Calculated properties

compound; space group; system; theory; remark; result
BeIn₂SiN₄; I-42m; -; PET-OMAD-S (machine-learned potential); without LO-TO splitting; highest zone-center phonon frequency 729 cm⁻¹
Sr2AlNbO6; I4/m; -; DFT-HSE06; doubtful; "theoretical smallest direct gap 4.609 eV; hole mass (harmonic mean over directions) 1.105 m_e"
Sb₃S₂; R-3m; -; DFT (LDA); -; formation energy -0.16 eV per atom
LiCaAs; P-6m2; -; DFT-r2SCAN; -; mean electron effective mass 0.61 electron masses
Sr₂IrRuFe₂Sn₄; C222; keeping the Sr₂IrRuFe₂Ge₄ lattice; DFT-PBEsol; -; net magnetic moment 0.25 μB per atom
Ti3S; R-3c; -; MACE-MPA-0 (machine-learned potential); -; lowest optical phonon at the zone centre (negative if imaginary) 76.51 cm⁻¹
VMoIrCu; Pmmm; -; WC; -; theoretical band gap 0.00 eV
HfZrS₂Te₂; Cm; -; HSE06+D3(BJ); -; volume 25.2 Å³ per atom
Cs2Rb2I3Br; Cm; -; DFT-r2SCAN; -; formation energy -1.90 eV per atom
BiSbOS2; Ima2; on the lattice of YBiOS2; DFT-PBEsol; -; lowest optical phonon at the zone centre (negative if imaginary) -106.6 cm⁻¹
Cu₂Ga₂Ge; P-3m1; keeping the Rh₂Ga₂Ge lattice; DFT-HSE06; -; theoretical band gap 0.00 eV
Hf₃Ag; P4/mmm; -; DFT-PBEsol; -; resistivity at 300 K 37.6 μΩ cm
Li₃SbS₄; P-43m; (001) biaxial strain, ε = +1%; SCAN+rVV10; -; "energy relative to the unstrained cell 0.467 meV/atom; mean in-plane stress, positive in tension 0.269 GPa"
SrTl₂P₂; C2/m; -; DFT-r2SCAN; -; "density of states within about 0.4 eV of the Fermi level 0.054 states/eV per atom; highest zone-centre vibration of the computed cell 273.9 cm⁻¹"
SrThF₆; Fm-3m; -; r2SCAN+D3(BJ); -; "lowest optical phonon at the zone centre (negative if imaginary) 14.56 cm⁻¹; mean electronic relative permittivity 1.799; long-wavelength refractive index (mean over directions) 1.341; birefringence (extraordinary less ordinary index) 0.000"
MoCr₂Al; Fm-3m; -; DFT-r2SCAN; doubtful; net magnetic moment 0.75 μB per atom
Al2Tl2TeSe3; P3m1; -; DFT-r2SCAN; without LO-TO splitting; highest zone-center phonon frequency 346 cm⁻¹
HfNbSn; I4mm; -; OFR2; -; volume 19.9 Å³ per atom
CaMg₆Y; P4/mmm; -; PET-MAD-S 1.6 (machine-learned potential); -; volume 26.3 Å³ per atom
Co₃PtN; Pm-3m; (001) biaxial strain, ε = +1%; r2SCAN+rVV10; -; "density of states within about 0.2 eV of the Fermi level 0.772 states/eV per atom; spin polarisation near the Fermi level -80.26 %; largest spin moment on one atom 1.802 μB"
TiZrS₃Se; Cm; keeping the HfZrS₃Se lattice; rVV10; without LO-TO splitting; highest zone-center phonon frequency 304 cm⁻¹
Sn₂Pb₃Si₃; Cmm2; (001) biaxial strain, ε = -1%; vdW-DF-cx; -; volume 31.3 Å³ per atom
BePbZnCdS4; I-4; -; DFT-PBEsol; -; mean electron effective mass 0.51 electron masses
ordered AgCl₀.₇₅Br₀.₂₅; I-42m; -; HISS; -; theoretical band gap 3.24 eV
NaLi₂Ac₃Sb₃H₃; R3; -; PBEsol+SOC; doubtful: it includes the strain energy of another functional's geometry; energy of mixing from LiAcSbH and NaAcSbH in the P3m1 structure 1.570 meV/atom
Si₂Se₃O; C2; -; DFT-r2SCAN; -; static dielectric constant 7.0
LuMoN₃; Cmcm; keeping the BiMoN₃ lattice; DFT-r2SCAN; -; theoretical band gap 0.81 eV
AuGa₂AlAs₄; I-42m; -; DFT-r2SCAN; -; volume 23.1 Å³ per atom
Sc₂In₂YN₅; R-3m; -; GW (G0W0 from r2SCAN); -; theoretical band gap 1.51 eV
La₂Al₂Se₃S; Pm; -; DFT-HSE06; -; highest zone-centre vibration of the computed cell 356.3 cm⁻¹
ZrSnPt₃Se₁₀; P3m1; -; GFN1-xTB (tight binding); "doubtful: it relaxed to a cell whose proportions differ from the given one's by over 8%; without LO-TO splitting"; highest zone-center phonon frequency 237 cm⁻¹
ZrCr₅Ga₂; P-4m2; -; SOGGA11; -; density of states within about 0.2 eV of the Fermi level 0.958 states/eV per atom